Computed values

Ba3NTe (P63/mmc, #194) by r²SCAN+rVV10 => width of the hyperbolic range of photon energy 0.00 eV, chroma C* 13, lightness L* 53, redness a* 2, yellowness b* -13, least plasma energy over polarisations 2.52 eV
NaB5N5(PF6) (P1, #1) by r²SCAN+rVV10 => formation energy -2.1 eV/atom
Au2SnSb (P4/mmm) by DFT-r2SCAN => spin polarisation of the current, negative for the minority spin 0.00 %, lowest plasma frequency of any direction 9.12 eV, highest plasma frequency of any direction 9.52 eV, resistivity times mean free path 7.8 10⁻¹⁶ Ω m², resistivity times mean free path, along the best axis 7.5 10⁻¹⁶ Ω m², resistivity times mean free path, along the worst axis 8.3 10⁻¹⁶ Ω m²
LiCaPbInSe4 (001) (Imma, #74) by DFT-r2SCAN => surface energy 0.4 J/m2
NaYCd2S4 (01-12) (P-3m1, #164) by DFT-r2SCAN => surface energy 0.5 J/m2
InMoS2 (R3m, #160) by DFT-r2SCAN => density 5.60 g/cm³, cohesive energy 4.14 eV/atom, states at Fermi level 0.45 per eV per atom
NaN3 (Pa-3) by DFT-r2SCAN => formation energy -0.1 eV/atom; vs measured: NaN3 (R-3m): formation enthalpy = 22 kJ/mol (298 K)
TmS (Fm-3m, #225) by r²SCAN+rVV10 => least plasma energy over polarisations 7.37 eV, ratio of the second-greatest to the greatest of the three principal plasma energies 1, share of sunlight that a flat surface absorbs 17 %, transmittance of daylight through a film 10 nm thick 73 %, plasmonic quality −ε1/ε2 at 1064 nm 7.29, reflectance at 1064 nm 96 %
MgMnTeO6 (P312, #149) by r²SCAN+U => largest atomic moment 2.59 μB, magnetisation 0.00 T, lead of parallel spins over the best other order -3 meV per magnetic atom
orthorhombic LaTiO3 (Pnma) by r²SCAN+U => largest atomic moment 0.65 μB, magnetisation 0.00 T, lead of parallel spins over the best other order -7 meV per magnetic atom; vs measured: ordered moment = 0.46 μB (orthorhombic, for Ti); LaTiO3 (phase not stated): saturation moment per atom = 0.0014 μB (polycrystal, 4.2 K, weak ferromagnet, approximate value)
Tl3AsSe3 (P213, #198), temperature: 300 by Boltzmann equation in r²SCAN+rVV10 => mean lattice thermal conductivity at 300 K by the Boltzmann equation in r2SCAN 0.31 W/(m K), lattice thermal conductivity in its worst direction at 300 K by the Boltzmann equation in r2SCAN 0.31 W/(m K), ratio of the best direction's lattice thermal conductivity to the worst's at 300 K by the Boltzmann equation in r2SCAN 1.00, mean width of the phonons, as a share of their frequency, at 300 K by the Boltzmann equation in r2SCAN 6.75 %, share of the lattice thermal conductivity that is tunnelling between modes at 300 K by the Boltzmann equation in r2SCAN 47.43 %; vs measured: Tl3AsSe3 (hexagonal, R3m): thermal conductivity = 0.35 W/(m K) (single crystal, 300 K)
RbSbF4 (Ama2, #40) by DFT-r2SCAN => density 4.22 g/cm³, energy above competing phases -7 meV/atom, cohesive energy 3.87 eV/atom